First-principles data

At the r2SCAN level, tetragonal ordered NbSi0.25Ge0.75Se (space group I-42m, No. 121) (remark: doubtful: it includes the strain energy of another functional's geometry) shows a ΔH_mix relative to NbSiSe (P4/nmm) and NbGeSe (P4/nmm) of -16.30 meV atom⁻¹.